{"formula": "Si2CN4", "sg": "Aea2", "case": "titanium-on-carbon substitution (TiC)", "xc": "HSE06", "distance from the Ti atom to its nearest neighbour, N (charge +2) [Å]": 1.73, "displacement of the Ti atom from the lattice site (charge +2) [Å]": 1.94, "distance from the Ti atom to its nearest neighbour, N (charge +1) [Å]": 1.68, "displacement of the Ti atom from the lattice site (charge +1) [Å]": 1.79, "distance from the Ti atom to its nearest neighbour, N (charge 0) [Å]": 1.72, "displacement of the Ti atom from the lattice site (charge 0) [Å]": 1.11}